Calculated properties

NaLi3H4 in Pm-3m, neutral Li vacancy, 32-atom cell by PW91 (remark: doubtful) → net spin magnetic moment per cell 0.370 μB, largest local magnetic moment (spin contribution) 0.010 μB
MgO in P42/mnm, neutral H interstitial, 32-atom cell, Mg-rich by MACE-MPA-0 (machine-learned potential) → energy of formation 1.11 eV
Co3Cu3Cd2N2 in No. 115 by r2SCAN meta-GGA (remark: doubtful: it includes the strain energy of another functional's geometry) → formation enthalpy 0.18 eV/atom
Al2SeS, 2D sheet by DFT (PBE) → a 3.678 Å, average distance from each atom to its closest neighbor 2.400 Å, thickness between the outermost atoms 4.822 Å, average nearest-neighbor distance around Al (CN = 4) 2.448 Å
Cd4Se3S in No. 215, S-site As (As_{S}), 1 in 4 by DFT-LDA (remark: doubtful: it includes the strain energy of another functional's geometry) → ΔE_sub 2.32 eV
15R-SiC in R3m, neutral C vacancy (site 1 of 5), 40-atom cell, Si-rich by DFT-LDA → energy of formation 3.51 eV
TiNbSiGe in No. 8, Ti-site Sc (Sc_{Ti}), 1 in 8 by DFT (PBE) → ΔE_sub 0.00 eV
SrGaAl, (11-20)-cut slab, about 11 Å thick, with In for the outermost Al by DFT (PBEsol) → average distance from each atom to its closest neighbor 2.822 Å, thickness between the outermost atoms 9.645 Å, nearest-neighbor distance between a substituted site and the rest of the film 2.633 Å
AuIn4 in No. 68 by DFT (PBEsol) → D(E) averaged from about 0.2 eV below to about 0.2 eV above EF 0.378 states/eV per atom
Sn2Si3C5 in No. 160, neutral C-on-Si antisite defect (C_{Si}) (site 2 of 3), 30-atom cell by HSE06@PBE → theoretical occupied-unoccupied gap 1.518 eV
Co2Cu in No. 164, Co-site Zn (Zn_{Co}), 1 in 18 by DFT (PBEsol) → a 2.468 Å, c 6.123 Å, mean dopant-site bond length (CN = 12) 2.500 Å, change in average atomic volume 0.757 %
TiSiN2O in No. 9, (010) face, 5.8 Å film by DFT (PBEsol) → theoretical minimum direct energy gap 1.978 eV
LuAlO3 in No. 161, (11-20) face, 7.9 Å film by PBE+D4 → electron affinity χ 2.54 eV
MgNiO2 in No. 166, neutral H interstitial (H_{i}), 28-atom cell, from the pure elements by AM05 (remark: doubtful: it includes the strain energy of another functional's geometry) → energy of formation 1.33 eV
B1 NaF by HSE06@PBE → theoretical max. energy gap near EF 8.514 eV, theoretical occupied-unoccupied gap 8.514 eV [measured: band gap 12.0 eV (298 K, approximate value)]
Cu2O in Pn-3m, (111) surface, 4.9 Å film by revPBE (remark: doubtful: it includes the strain energy of another functional's geometry) → surface energy σ 0.50 J/m2